H interstitial in amorphous In-Zn-O (In:Zn = 1:5), sample average, E_F set to the CBM, μ = ½E(H2) by r2SCAN (remark: a learned potential made the glass; not checked against measurements) => formation energy at the most stable site (charge +1) -1.29 eV, formation energy at the most stable site (charge -1, counting only the hydride at -1) 0.89 eV
H interstitial in amorphous Ga-Zn-O (Ga:Zn = 2:1), number of atoms: 168, sample index: 1, Fermi level: CBM, reference: ½H2 by HSE06 (remark: a learned potential made the glass; not checked against measurements; includes a lasting rearrangement of the glass) => formation energy at the most stable site (charge -1, as a hydroxyl beside two trapped electrons) -0.05 eV
an O vacancy in amorphous In-Zn oxide (In:Zn = 1:1), 162-atom sample no. 5, Fermi level at the conduction band minimum, against ½O2 by HSE06 (remark: a learned potential made the glass; not checked against measurements; corrected for the glass's own relaxation) => formation energy at the most stable site (charge +2) 1.59 eV
hydrogen interstitial (H_i) in a-In-Ga-Zn-O with In:Ga:Zn = 2:1:3, number of atoms: 162, sample index: 1, Fermi level: CBM, reference: ½H2 by r2SCAN (remark: a learned potential made the glass; not checked against measurements; includes a lasting rearrangement of the glass) => formation energy at the most stable site (charge -1, as a hydroxyl beside two trapped electrons) 0.89 eV
O-vacancy defect in a-In-Ga-Zn-O of metal composition In:Ga:Zn = 2:1:1 (atomic), number of atoms: 171, sample index: 4, Fermi level: CBM, reference: ½O2 by HISS (remark: a learned potential made the glass; not checked against measurements) => formation energy at the most stable site (charge 0) 2.85 eV
amorphous InGaZnO4 with an O vacancy, quenched at a rate of 3 K/ps, number of atoms: 168, sample index: 1, Fermi level: CBM, reference: ½O2 by r2SCAN (remark: a learned potential made the glass; not checked against measurements; corrected for the glass's own relaxation) => formation energy at the most stable site (charge +2) 1.91 eV
an O vacancy in amorphous In-Ga oxide (In:Ga = 1:2), 180-atom sample no. 5, Fermi level at the conduction band minimum, against ½O2 by HSE06 (relaxed in HSE06) (remark: a learned potential made the glass; not checked against measurements) => formation energy at the most stable site (charge +2) 2.51 eV, formation energy at the most stable site (charge 0) 2.72 eV
hydrogen interstitial (H_i) in a-In-Ga-Zn-O with In:Ga:Zn = 2:3:1, number of atoms: 174, sample index: 4, Fermi level: CBM, reference: ½H2 by HISS (remark: a learned potential made the glass; not checked against measurements; includes a lasting rearrangement of the glass) => formation energy at the most stable site (charge -1, as a hydroxyl beside two trapped electrons) -0.24 eV
H interstitial in amorphous Ga-Zn-O (Ga:Zn = 1:5), number of atoms: 150, sample index: 3, Fermi level: CBM, reference: ½H2 by HSE06 (relaxed in HSE06) (remark: a learned potential made the glass; not checked against measurements) => formation energy at the most stable site (charge +1) -0.63 eV, formation energy at the most stable site (charge -1, counting only the hydride at -1) 0.43 eV, formation energy at the most stable site (charge -1, as a hydroxyl beside two trapped electrons) 0.20 eV
interstitial H in amorphous In-Ga-Zn oxide (In:Ga:Zn = 1:4:1), 174-atom sample no. 6, Fermi level at the conduction band minimum, against ½H2 by HSE06 (relaxed in HSE06) (remark: a learned potential made the glass; not checked against measurements; includes a lasting rearrangement of the glass) => formation energy at the most stable site (charge -1, as a hydroxyl beside two trapped electrons) -0.55 eV
hydrogen interstitial (H_i) in a-In-Ga-Zn-O with In:Ga:Zn = 5:1:6, sample average, E_F set to the CBM, μ = ½E(H2) by HSE06 (remark: a learned potential made the glass; not checked against measurements) => formation energy at the most stable site (charge +1) -1.19 eV, formation energy at the most stable site (charge -1, counting only the hydride at -1) 0.81 eV
hydrogen interstitial (H_i) in a-In-Ga-Zn-O with In:Ga:Zn = 1:1:2, number of atoms: 162, sample index: 2, Fermi level: CBM, reference: ½H2 by DD-PBE0 (remark: a learned potential made the glass; not checked against measurements) => formation energy at the most stable site (charge +1) -0.35 eV, formation energy at the most stable site (charge -1, counting only the hydride at -1) -0.15 eV
oxygen vacancy in amorphous mixed In–Ga oxide, metal ratio In:Ga = 2:1, number of atoms: 180, sample index: 4, Fermi level: CBM, reference: ½O2 by HISS (remark: a learned potential made the glass; not checked against measurements) => formation energy at the most stable site (charge +2) 2.38 eV, formation energy at the most stable site (charge 0) 3.09 eV
hydrogen interstitial (H_i) in a-In-Ga-Zn-O with In:Ga:Zn = 2:1:2, number of atoms: 161, sample index: 4, Fermi level: CBM, reference: ½H2 by HSE06 (remark: a learned potential made the glass; not checked against measurements) => formation energy at the most stable site (charge -1, counting only the hydride at -1) 0.86 eV
hydrogen interstitial (H_i) in a-In-Ga-Zn-O with In:Ga:Zn = 1:3:2, number of atoms: 168, sample index: 3, Fermi level: CBM, reference: ½H2 by HSE06 (relaxed in HSE06) (remark: a learned potential made the glass; not checked against measurements) => formation energy at the most stable site (charge +1) -0.99 eV, formation energy at the most stable site (charge -1, counting only the hydride at -1) 0.67 eV, formation energy at the most stable site (charge -1, as a hydroxyl beside two trapped electrons) 0.05 eV
H_i in amorphous Ga2O3, number of atoms: 180, sample index: 6, Fermi level: CBM, reference: ½H2 by r2SCAN (remark: a learned potential made the glass; not checked against measurements; includes a lasting rearrangement of the glass) => formation energy at the most stable site (charge -1, as a hydroxyl beside two trapped electrons) 0.12 eV
hydrogen interstitial (H_i) in a-In-Sn-Zn-O with In:Sn:Zn = 3:1:2, number of atoms: 145, sample index: 4, Fermi level: CBM, reference: ½H2 by HSE06 (relaxed in HSE06) (remark: a learned potential made the glass; not checked against measurements) => formation energy at the most stable site (charge +1) -1.13 eV, formation energy at the most stable site (charge -1, counting only the hydride at -1) 1.07 eV, formation energy at the most stable site (charge -1, as a hydroxyl beside two trapped electrons) -0.10 eV
interstitial H in amorphous In-Ga-Zn oxide (In:Ga:Zn = 10:1:1), 177-atom sample no. 3, Fermi level at the conduction band minimum, against ½H2 by HSE06 (remark: a learned potential made the glass; not checked against measurements) => formation energy at the most stable site (charge +1) -1.64 eV, formation energy at the most stable site (charge -1, counting only the hydride at -1) 0.87 eV, formation energy at the most stable site (charge -1, as a hydroxyl beside two trapped electrons) 0.69 eV
oxygen vacancy in amorphous mixed Ga–Zn oxide, metal ratio Ga:Zn = 5:1, number of atoms: 174, sample index: 4, Fermi level: CBM, reference: ½O2 by DD-PBE0 (remark: a learned potential made the glass; not checked against measurements) => formation energy at the most stable site (charge +2) 5.11 eV, formation energy at the most stable site (charge 0) 2.64 eV
hydrogen interstitial (H_i) in a-In-Ga-Zn-O with In:Ga:Zn = 3:2:1, sample average, E_F set to the CBM, μ = ½E(H2) by r2SCAN (remark: a learned potential made the glass; not checked against measurements) => formation energy at the most stable site (charge +1) -1.25 eV, formation energy at the most stable site (charge -1, counting only the hydride at -1) 0.96 eV
H interstitial in amorphous Ga-Zn-O (Ga:Zn = 1:1), number of atoms: 162, sample index: 6, Fermi level: CBM, reference: ½H2 by HSE06 (remark: a learned potential made the glass; not checked against measurements; includes a lasting rearrangement of the glass) => formation energy at the most stable site (charge -1, as a hydroxyl beside two trapped electrons) 0.19 eV
H interstitial in amorphous In-Zn-O (In:Zn = 5:1), number of atoms: 174, sample index: 4, Fermi level: CBM, reference: ½H2 by HSE06 (relaxed in HSE06) (remark: a learned potential made the glass; not checked against measurements) => formation energy at the most stable site (charge +1) -1.68 eV, formation energy at the most stable site (charge -1, counting only the hydride at -1) 0.93 eV
interstitial H in amorphous In-Zn oxide (In:Zn = 1:2), 156-atom sample no. 7, Fermi level at the conduction band minimum, against ½H2 by HSE06 (remark: a learned potential made the glass; not checked against measurements) => formation energy at the most stable site (charge -1, counting only the hydride at -1) 0.81 eV
O-vacancy defect in a-In-Ga-Zn-O of metal composition In:Ga:Zn = 3:1:2 (atomic), number of atoms: 168, sample index: 3, Fermi level: CBM, reference: ½O2 by DD-PBE0 (remark: a learned potential made the glass; not checked against measurements) => formation energy at the most stable site (charge +2) 2.52 eV, formation energy at the most stable site (charge 0) 2.46 eV
O-vacancy defect in a-In-Ga-Zn-O of metal composition In:Ga:Zn = 4:1:1 (atomic), sample average, E_F set to the CBM, μ = ½E(O2) by r2SCAN (remark: a learned potential made the glass; not checked against measurements) => formation energy at the most stable site (charge +2) 1.41 eV, formation energy at the most stable site (charge 0) 2.68 eV
O-vacancy defect in a-In-Ga-Zn-O of metal composition In:Ga:Zn = 1:1:4 (atomic), number of atoms: 156, sample index: 2, Fermi level: CBM, reference: ½O2 by DD-PBE0 (remark: a learned potential made the glass; not checked against measurements; corrected for the glass's own relaxation) => formation energy at the most stable site (charge +2) 2.72 eV
O-vacancy defect in a-In-Ga-Zn-O of metal composition In:Ga:Zn = 1:2:1 (atomic), number of atoms: 171, sample index: 3, Fermi level: CBM, reference: ½O2 by HISS (remark: a learned potential made the glass; not checked against measurements) => formation energy at the most stable site (charge 0) 2.99 eV
oxygen vacancy in amorphous mixed Ga–Zn oxide, metal ratio Ga:Zn = 1:2, number of atoms: 156, sample index: 4, Fermi level: CBM, reference: ½O2 by r2SCAN (remark: a learned potential made the glass; not checked against measurements) => formation energy at the most stable site (charge +2) 2.63 eV, formation energy at the most stable site (charge 0) 2.97 eV
hydrogen interstitial (H_i) in a-In-Ga-Zn-O with In:Ga:Zn = 4:2:3, number of atoms: 168, sample index: 4, Fermi level: CBM, reference: ½H2 by HSE06 (relaxed in HSE06) (remark: a learned potential made the glass; not checked against measurements; includes a lasting rearrangement of the glass) => formation energy at the most stable site (charge -1, as a hydroxyl beside two trapped electrons) 0.02 eV
H interstitial in amorphous In-Zn-O (In:Zn = 1:3), number of atoms: 153, sample index: 3, Fermi level: CBM, reference: ½H2 by DD-PBE0 (remark: a learned potential made the glass; not checked against measurements) => formation energy at the most stable site (charge +1) -1.36 eV, formation energy at the most stable site (charge -1, counting only the hydride at -1) 0.62 eV, formation energy at the most stable site (charge -1, as a hydroxyl beside two trapped electrons) 0.55 eV
hydrogen interstitial (H_i) in a-In-Ga-Zn-O with In:Ga:Zn = 3:1:1, number of atoms: 168, sample index: 4, Fermi level: CBM, reference: ½H2 by HSE06 (relaxed in HSE06) (remark: a learned potential made the glass; not checked against measurements; includes a lasting rearrangement of the glass) => formation energy at the most stable site (charge -1, as a hydroxyl beside two trapped electrons) 0.63 eV
an O vacancy in amorphous In-Ga oxide (In:Ga = 1:5), 180-atom sample no. 7, Fermi level at the conduction band minimum, against ½O2 by HSE06 (relaxed in HSE06) (remark: a learned potential made the glass; not checked against measurements) => formation energy at the most stable site (charge +2) 2.96 eV, formation energy at the most stable site (charge 0) 2.87 eV